crystal & space group & system & theory & result \\
\hline
tetragonal Al₂ZnGeSb₄ & I4̄2m & carriers: both & PBEsol, with HSE06's band energies & momentum relaxation time of holes 150 fs; size of the Seebeck coefficient with 10¹⁸ holes per cm³, by that model 370 μV/K; acoustic phonons' share of the holes' resistance, to the nearest 5% 30 %; holes' density-of-states mass on HSE06's bands 0.49 mₑ; ambipolar mobility 926 cm²/(V s) \\
zinc-blende GeSi & - & - & PBEsol, with HSE06's band energies & momentum relaxation time of holes 250 fs; hole mobility from full matrix elements, along the best axis 1400 cm²/(V s); size of the Seebeck coefficient with 10¹⁸ holes per cm³, by that model 340 μV/K; holes' density-of-states mass on HSE06's bands 0.52 mₑ; weighted electron mobility, the mobility times the density-of-states mass to the power 3/2 1100 cm²/(V s); weighted hole mobility, the mobility times the density-of-states mass to the power 3/2 510 cm²/(V s) \\
trigonal Hf₂CO₂ & P3̄m1 & carriers: both & PBEsol, with HSE06's band energies & momentum relaxation time of holes 30 fs; size of the Seebeck coefficient with 10¹⁸ holes per cm³, by that model 520 μV/K; acoustic phonons' share of the holes' resistance, to the nearest 5% 15 %; holes' density-of-states mass on HSE06's bands 2.03 mₑ; ambipolar mobility 128 cm²/(V s) \\